When a Si atom (in a molecule with no bond to the surface; bonded to 3 O and C) of intact adsorbed (3-aminopropyl)triethoxysilane on α-cristobalite SiO2(101) with 2.4 OSiMe3 and 2.4 OH per nm² (coverage 0.61 per nm²) is calculated with r2SCAN+rVV10 (remark: one of several forms of this termination), the length of the shortest silicon–oxygen bond is 1.63 Å, the d_max(Si–O) is 1.64 Å, the d(Si–C) is 1.86 Å and the height above the topmost non-hydrogen atom of the adsorbate-free surface is 1.4 Å.